Simulation summary

PET-OMat-S (machine-learned potential) gives Li$_{16}$Nb$_{2}$N$_{8}$O (R-3, no. 148) (+1.6% (0001) biaxial strain) a strain energy per atom of 2.295 meV per atom and a mean biaxial stress (tension positive) of 2.308 GPa.